{"formula": "antiperovskite Ni₃CuN", "xc": "r²SCAN", "mean atomic volume [Å³/atom]": 10.1}
{"formula": "Pd₃Cu₅", "sg": "Cmmm, orthorhombic", "xc": "r²SCAN", "G-modulus [GPa]": 45, "Young's modulus E [GPa]": 124}
{"formula": "β-Li2TiO3", "sg": "C2/c", "xc": "r²SCAN", "calculated band gap Eg [eV]": 3.56}
{"formula": "Ta₂ReOs", "sg": "Fm3̄m, cubic", "xc": "r²SCAN", "magnetization M [μB per atom]": 0.00}
{"formula": "olivine-type Mg₂SnSe₄", "xc": "r2SCAN+rVV10", "G-modulus [GPa]": 24, "Young's modulus E [GPa]": 61}
{"formula": "SnGeTe₂", "sg": "R3̄m, rhombohedral", "case": "reaction: release_Te", "xc": "the RPA on a reaction (on r2SCAN's orbitals)", "RPA energy change for loss of Te as the solid element [eV per Te atom]": -0.11}
{"formula": "TiVS₃", "sg": "P2₁/m, monoclinic", "xc": "r²SCAN", "density ρ [g/cm³]": 3.69, "energy relative to competing phases [meV atom⁻¹]": 52, "cohesion energy [eV/atom]": 5.06, "density of states at the Fermi energy [per eV per atom]": 0.25}
{"formula": "Fe5Si", "sg": "P-3m1", "xc": "r²SCAN", "density ρ [g/cm³]": 7.42, "energy relative to competing phases [meV atom⁻¹]": 1, "cohesion energy [eV/atom]": 4.82, "density of states at the Fermi energy [per eV per atom]": 0.64}